Simulation summary

Q: What does r2SCAN give for niobium disilicide (space group #180)?
A: The ⟨q_Bader⟩ (Nb) is 0.88 e and the ⟨q_Bader⟩ (Si) is -0.44 e.